Simulation summary

[DFT-r2SCAN] TaN (space group Fm-3m, cubic), isolated [100] wire in vacuum, 0.99 nm in diameter,, 32 atoms per repeat, as Ta16N16 (remark: not checked against measurements; magnetic here, unlike the bulk, perhaps spuriously): formation energy per atom relative to the parent bulk crystal at 0 K = 0.366 eV/atom, excess energy normalized by the nominal surface area at 0 K = 1.37 J m⁻²
[DFT-r2SCAN] Ta2Si (space group I4/mcm), free-standing 1.03 nm thick (100) film, 10 atomic layers, both faces Si-terminated (remark: not checked against measurements): energy per atom relative to the bulk crystal at 0 K (excess atoms referenced to diamond-structure Si) = 0.432 eV/atom, E_excess/A_nominal at 0 K (surplus atoms vs. diamond Si) = 2.22 J m⁻²
[DFT-r2SCAN] Cu3Al (space group Pmmn, orthorhombic), isolated [010] wire in vacuum, 0.6 nm in diameter,, with the a axis shorter than b, 12 atoms per repeat, as Al3Cu9 (remark: not checked against measurements; partly reconstructed from the ideal cut): formation energy per atom relative to the parent bulk crystal at 0 K = 0.899 eV/atom, excess energy normalized by the nominal surface area at 0 K = 1.79 J m⁻²
[DFT-r2SCAN] Ti (space group P63/mmc, hexagonal), self-supporting film (orientation (10-10), thickness 0.76 nm), 6 atomic layers, both faces Ti-terminated and cut 0.85 Å above the next layer (remark: not checked against measurements; the relaxation wasn't fully converged; magnetic here, unlike the bulk, perhaps spuriously): formation energy per atom relative to the parent bulk crystal at 0 K = 0.602 eV/atom, excess energy normalized by the nominal surface area at 0 K = 2.12 J m⁻²
[DFT-r2SCAN] HfN (space group Fm-3m, cubic), isolated [100] wire in vacuum, 0.76 nm in diameter,, 18 atoms per repeat, as Hf9N9 (remark: not checked against measurements): formation energy per atom relative to the parent bulk crystal at 0 K = 0.806 eV/atom, excess energy normalized by the nominal surface area at 0 K = 2.15 J m⁻²
[PBEsol on rescaled r²SCAN geometries] Ta2N (space group P-3m1), free-standing 0.44 nm thick (10-10) film, 5 atomic layers, both faces Ta-terminated and cut 0.89 Å above the next Ta layer (remark: not checked against measurements): excess energy with respect to bulk at 0 K with metallic tantalum as the reference for surplus atoms = 1.099 eV/atom, surface energy per nominal area at 0 K (excess atoms referenced to Ta metal) = 2.95 J m⁻²
[DFT-PBEsol] Co (space group P63/mmc, hexagonal), isolated [0001] wire in vacuum, 1.34 nm in diameter,, 54 atoms per repeat (remark: not checked against measurements): formation energy per atom relative to the parent bulk crystal at 0 K = 0.560 eV/atom, excess energy normalized by the nominal surface area at 0 K = 2.91 J m⁻²
[PBEsol on rescaled r²SCAN geometries] Al3Hf (space group I4/mmm, tetragonal), self-supporting film (orientation (001), thickness 0.66 nm), D022 structure, 3 atomic layers, both faces Al-terminated (remark: not checked against measurements): excess energy with respect to bulk at 0 K with metallic aluminum as the reference for surplus atoms = 0.426 eV/atom, surface energy per nominal area at 0 K (excess atoms referenced to Al metal) = 1.34 J m⁻²
[RPBE on rescaled r²SCAN geometries] PdSi (space group Pnma, orthorhombic), isolated [010] wire in vacuum, 0.47 nm in diameter,, 4 atoms per repeat, as Pd2Si2 (remark: not checked against measurements): formation energy per atom relative to the parent bulk crystal at 0 K = 1.083 eV/atom, excess energy normalized by the nominal surface area at 0 K = 1.34 J m⁻²
[DFT-r2SCAN] TiSi (space group Pnma, orthorhombic), isolated [001] wire in vacuum, 1.06 nm in diameter,, 30 atoms per repeat, as Ti15Si15 (remark: not checked against measurements; magnetic here, unlike the bulk, perhaps spuriously): formation energy per atom relative to the parent bulk crystal at 0 K = 0.682 eV/atom, excess energy normalized by the nominal surface area at 0 K = 1.97 J m⁻²
[PBEsol on rescaled r²SCAN geometries] Mo3Al (space group Pm-3n, cubic), isolated [111] wire in vacuum, 0.74 nm in diameter,, 24 atoms per repeat, as Al6Mo18 (remark: not checked against measurements): formation energy per atom relative to the parent bulk crystal at 0 K = 1.589 eV/atom, excess energy normalized by the nominal surface area at 0 K = 3.12 J m⁻²
[PBEsol on rescaled r²SCAN geometries] OsAl (space group Pm-3m, cubic), isolated [110] wire in vacuum, 0.99 nm in diameter,, 24 atoms per repeat, as Al12Os12 (remark: not checked against measurements; partly reconstructed from the ideal cut): formation energy per atom relative to the parent bulk crystal at 0 K = 0.947 eV/atom, excess energy normalized by the nominal surface area at 0 K = 2.78 J m⁻²
[RPBE on rescaled r²SCAN geometries] NbSi2 (space group P6222, hexagonal), self-supporting film (orientation (10-10), thickness 1.2 nm), 17 atomic layers, both faces Si-terminated and cut 0.66 Å above the next Si layer (remark: not checked against measurements): energy per atom relative to the bulk crystal at 0 K (excess atoms referenced to diamond-structure Si) = 0.267 eV/atom, E_excess/A_nominal at 0 K (surplus atoms vs. diamond Si) = 1.73 J m⁻²
[PBEsol on rescaled r²SCAN geometries] HfSi2 (space group Cmcm, orthorhombic), self-supporting film (orientation (001), thickness 0.73 nm), 4 atomic layers (remark: not checked against measurements): formation energy per atom relative to the parent bulk crystal at 0 K = 0.479 eV/atom, excess energy normalized by the nominal surface area at 0 K = 1.75 J m⁻²
[PBEsol on rescaled r²SCAN geometries] TaC (space group Fm-3m), free-standing 0.43 nm diameter [111] nanowire, 10 atoms per repeat, as Ta5C5 (remark: not checked against measurements; partly reconstructed from the ideal cut; run without spin, though it may be magnetic): formation energy per atom relative to the parent bulk crystal at 0 K = 2.454 eV/atom, excess energy normalized by the nominal surface area at 0 K = 3.82 J m⁻²
[RPBE on rescaled r²SCAN geometries] TaAs (space group I41md, tetragonal), isolated [100] wire in vacuum, 1.86 nm in diameter,, 54 atoms per repeat, as Ta27As27 (remark: not checked against measurements; partly reconstructed from the ideal cut): formation energy per atom relative to the parent bulk crystal at 0 K = 0.450 eV/atom, excess energy normalized by the nominal surface area at 0 K = 1.89 J m⁻²
[RPBE on rescaled r²SCAN geometries] OsSi (space group Pm-3m, cubic), self-supporting film (orientation (110), thickness 1.87 nm), 9 atomic layers (remark: not checked against measurements): formation energy per atom relative to the parent bulk crystal at 0 K = 0.139 eV/atom, excess energy normalized by the nominal surface area at 0 K = 1.60 J m⁻²
[DFT-r2SCAN] Re (space group P63/mmc, hexagonal), self-supporting film (orientation (10-10), thickness 0.48 nm), 4 atomic layers, both faces Re-terminated and cut 0.80 Å above the next layer (remark: not checked against measurements): formation energy per atom relative to the parent bulk crystal at 0 K = 1.170 eV/atom, excess energy normalized by the nominal surface area at 0 K = 3.05 J m⁻²
[DFT-r2SCAN] TaSi2 (space group P6222, hexagonal), isolated [2-1-10] wire in vacuum, 1.18 nm in diameter,, 36 atoms per repeat, as Ta12Si24 (remark: not checked against measurements; partly reconstructed from the ideal cut; magnetic here, unlike the bulk, perhaps spuriously): formation energy per atom relative to the parent bulk crystal at 0 K = 0.743 eV/atom, excess energy normalized by the nominal surface area at 0 K = 2.42 J m⁻²
[PBEsol on rescaled r²SCAN geometries] Cu2Al3 (space group P-3m1), free-standing 2.99 nm thick (0001) film, 30 atomic layers, both faces Al-terminated and cut 0.95 Å above the next Cu layer (remark: not checked against measurements; run without spin, though it may be magnetic): formation energy per atom relative to the parent bulk crystal at 0 K = 0.080 eV/atom, excess energy normalized by the nominal surface area at 0 K = 1.33 J m⁻²